Simulation summary

* ScAlO3 [C2/m]: DFT-LDA electron band mass 1.28 m_e
* CuAu-I GaAlAs2: DFT-LDA calculated density 4.585 g/cc, average nearest-neighbour interatomic distance 2.438 Å, length of lattice vector a 3.984 Å, c-axis length 5.626 Å, avg. NN distance at the As site (4 neighbors) 2.438 Å
* ZnAl [R-3m], biaxially strained by +3% in the (0001) plane: PBE+D3 cell volume per atom 16 Å³/atom
* HfZr3C4 [Pm-3m], biaxially strained by -2.4% in the (110) plane: RPBE D(E) averaged from about 0.2 eV below to about 0.2 eV above E_F 0.141 states/eV per atom
* TiTaWSi6 [P2], +1.5% uniaxial strain along [001]: DFT (r2SCAN) longest W–neighbour distance in the first coordination sphere 2.795 Å, mean lateral strain ε_lat -0.201 %
* VS2 [P-3m1], biaxially strained by +1.2% in the (0001) plane: r2SCAN+rVV10 cell volume per atom 17 Å³/atom
* SrZn2Sb2 [P-3m1], -3% strain applied along the [11-20] axis: DFT (PBEsol) D(E) averaged from about 0.2 eV below to about 0.2 eV above E_F 0.041 states/eV per atom, strain energy E_s 5.847 meV/atom, σ (uniaxial, tension positive) -2.288 GPa
* MnP2GeSe6, sheet: DFT (PBE) largest single-site spin moment (m_max) 4.147 μ_B
* HfNi2Si2 [I4/mmm], P = 3 GPa: DFT (PBE) volumetric strain -1.647 %
* Cd2Zn3S3Se2 [R3m]: DFT (r2SCAN) ΔE_f -0.8 eV per atom
* GeSi2O6 [C2]: DFT (PBEsol) cell volume per atom 13 Å³/atom
* C15 ZrZn2 [Fd-3m], -3% uniaxial strain along [001]: PET-OMat-S (machine-learned potential) strain energy E_s 7.106 meV/atom, σ (uniaxial, tension positive) -4.516 GPa